Simulation summary

r²SCAN+rVV10 gives Ru_i (intralayer) in free-standing monolayer 2H-MoS2 a thermodynamically stable charge state with the Fermi level at mid-gap of 0.00 e. dielectric-dependent range-separated hybrid r²SCAN gives Ni on P's site in free-standing monolayer phosphorene a thermodynamically stable charge state with the Fermi level at mid-gap of 0.00 e, a most positive stable charge state of 0.00 e and a most negative stable charge state of -1 e.